## rhombohedral Sr2BiSbO6 in R-3, rhombohedral
r²SCAN+SOC results
volume: 14.8 A^3/atom

## tetragonal HfZrTi2As2 in I4mm, tetragonal, at 2.5 GPa
LDA results
volume: 16.4 A^3/atom